r2SCAN predicts that Zn-doped antipolar orthorhombic Pbca ZrO₂ with 3.12% Zn on the cation sites and 1.56% charge-compensating O vacancies on the O sites (in-plane lattice fixed to the polar phase's (001) plane at -2% biaxial strain, most stable orientation of this phase, one Zr₃₁ZnO₆₃ special quasirandom structure) (remark: not checked against measurements) has a calculated VBM–CBM gap (counting any defect levels) of 4.04 eV.